Formula, Space group, System, Theory, Remark, Result
Cd2B2O5, No. 2, "erbium substituting for cadmium, Wyckoff 2i, x = 0.25, y = 0.78, z = 0.63, growth conditions giving the defect its lowest formation energy", r2SCAN with HSE06 band edges, -, E_form at the VBM (q = +1) -2.73 eV; E_form at the VBM (q = 0) 1.55 eV; E_form at the VBM (q = -1) 6.32 eV
Cu3NbSe2S2, No. 35, "vacant selenium site, growth conditions most conducive to defect formation", r2SCAN with HSE06 band edges, -, E_form at the VBM (q = +2) 2.48 eV; E_form at the VBM (q = +1) 2.18 eV; E_form at the VBM (q = 0) 3.24 eV; E_form at the VBM (q = -1) 5.29 eV; E_form at the VBM (q = -2) 8.04 eV
Tb3Cu3Sb4, No. 220, "vacant copper site, growth conditions most conducive to defect formation", r2SCAN with HSE06 band edges, -, E_form at the VBM (q = 0) 0.63 eV; E_form at the VBM (q = -1) 0.64 eV
CuGa2AsSe2, No. 119, "hydrogen in an interstitial position, growth conditions most conducive to defect formation", r2SCAN with HSE06 band edges, further charges may be stable, E_form at the VBM (q = +1) 1.22 eV; E_form at the VBM (q = -1) 2.89 eV